Calculated properties

We ran DFT-r2SCAN on Au substituting for Zn in Ag2ZnCl4 (space group I-4) (1 in 5) and found that its total magnetic moment per cell is 1 μ_B and its maximum local spin moment is 0.244 μ_B.
When Se substituting for Si in CdI2-type SiS2 (space group P-3m1) (1 in 9) is calculated with HSE06+D3(BJ), the substitutional energy is 3.30 eV.
We ran r2SCAN+SOC on neutral antisite W on the Sc sublattice in WScRa₂O₆ (space group #225) (40-atom cell) and found that its D(E) averaged from about 0.4 eV below to about 0.4 eV above EF is 0.278 states/eV per atom.
We ran DFT-PBEsol on a S dopant on an O site (next to 6 Ba) in NiBa₃O₅ (space group #140) (1 in 20) and found that its substitutional energy is 2.09 eV.
When KRbCl₂ (space group #225) is calculated with DFT-PBEsol (remark: without LO-TO splitting), the highest optical phonon frequency at Γ is 134 cm-1.
We ran DFT-HSE06 on a neutral Cu-site vacancy (7-fold site) in Cu₈AgSe₆ (space group #148) (30-atom cell, from the pure elements) (remark: doubtful: it includes the strain energy of another functional's geometry) and found that its defect formation energy is 0.60 eV.
When ScCsS₂ (space group #166) is calculated with TM, the calculated widest gap in the density of states around EF is 1.677 eV and the calculated HOMO-LUMO gap is 1.677 eV.
We ran HSEsol on Au₇Rh (space group #225) and found that its D(E) averaged from about 0.4 eV below to about 0.4 eV above EF is 0.402 states/eV per atom.
When the (110) surface plane of Cu₃InO₂ (space group #64) (6.9 Å film) is calculated with DFT-HSE06, the IP is 4.96 eV.
We ran DFT (LDA) on the (100) surface plane of ZnRh₂Nb (space group #139) (8.1 Å film) (remark: doubtful: it includes the strain energy of another functional's geometry) and found that its surface energy per unit area is 2.65 J/m2.
We ran PET-OMat-S (machine-learned potential) on In3Ga3N5As (space group Cm) and found that its formation enthalpy is 0.01 eV atom⁻¹.
We ran BEEF-vdW on Zn substituting for Sn in Y5Sn3 (space group P63/mcm) (1 in 12) (remark: doubtful: it includes the strain energy of another functional's geometry) and found that its substitutional energy is 1.57 eV.